When Cs₅CuO₂Te in P4/mmm is calculated with LAK (remark: doubtful: it includes the strain energy of another functional's geometry), the formation energy from the elements is -1.23 eV per atom.

When LaPdNiZn in R3m is calculated with HSE12s, the mean density of states in a window of roughly ±0.2 eV centred on E_F is 0.416 states/eV per atom and the average electron speed at the Fermi level is 4.937 10⁵ m/s.